bare α-quartz SiO2(0001), closed by siloxane bridges, O atom (bonded to C and Al, and to Si of the surface) of intact adsorbed AlMe2(OiPr), coverage 0.70 per nm² by r2SCAN on r2SCAN+rVV10 geometries => Bader charge on O in the ground state -1.43 e, O Bader charge (core-hole state, incl. hole charge) -0.83 e, Bader electrons gained by the adsorbate upon core-hole creation (overestimates the charge transfer) 0.13